Formula  System  Method  Remark  Result
O vacancy near the a-HfO2/monolayer-MoS2 interface  2.1 Å into the amorphous HfO2 from interface 1, at a site bonded to 3 Hf  HSE06+D3(BJ)  one site in one model; shallow levels aren't counted; a lower structure may be missing  energetically favored charge state across the whole bandgap of monolayer (ML) MoS2 2 e
hydroxylated α-Al2O3(0001) termination with 15.3 μ-OH/nm²  surface O atom (bonded to H and 2 Al, and to Zr of the adsorbate; donating an H bond to O; 0.1 Å above the adsorbate-free surface's top heavy atom; one of 2 alike) beside the adsorbed product of the step O-H* + Zr(NMe2)4 → O-Zr(NMe2)3* + HNMe2, coverage 0.73 per nm²  r²SCAN+rVV10  the product may have lower forms  bond distance R(O–H) 0.97 Å; length of the shortest oxygen–aluminum bond 1.85 Å; max. O-Al bond distance 2.06 Å; r(O_surf–Zr_ads) 2.44 Å; H···O distance of the donated hydrogen bond 1.93 Å
amorphous InGaZnO4 quenched at 270 K/ps  O atom (bonded to 1 In, 1 Ga and 2 Zn; 2.92 Å from the defect) at an O vacancy (charge 0; the missing O was bonded to 2 Ga and 1 Zn; nearest metals Zn at 1.6 Å, Ga at 1.8 Å, Ga at 1.8 Å, Zn at 3.2 Å and In at 3.4 Å)  HSE06 on r²SCAN geometries  such values missed their lab check; a learned potential made the glass  C_Q (e²qQ/h) of ¹⁷O -2.61 MHz
loss of one I atom from adsorbed TiNI2 to the N/Ti-terminated TiN(100) surface, leaving TiNI* and I*  -  harmonic transition-state theory on optB88-vdW//rev-vdW-DF2  the same calculation in rev-vdW-DF2 missed its lab check on barriers; the saddle has no imaginary mode on a rigid slab  decadic logarithm of the forward rate coefficient in s⁻¹ at 200 °C -1.2; decadic logarithm of the forward rate coefficient in s⁻¹ at 300 °C 1.2; decadic logarithm of the forward rate coefficient in s⁻¹ at 400 °C 2.9; log10(k_rev/s⁻¹) at 300 °C, per site at unit coverages 9.1